DFT results

Q: What does r²SCAN give for monoclinic GaAl2BAs4 in #8?
A: The unit-cell edge length a is 14.30 Å, the cell length b is 3.843 Å, the unit-cell edge length c is 6.697 Å, the density ρ is 4.403 g/cm³, the avg. NN distance rNN is 2.280 Å and the β angle of the conventional unit cell is 117.1 °.

Q: What does PW91 give for orthorhombic SrCaTi2O6 in #63 ((001) plane strained biaxially by -1%)?
A: The computed energy gap is 2.08 eV.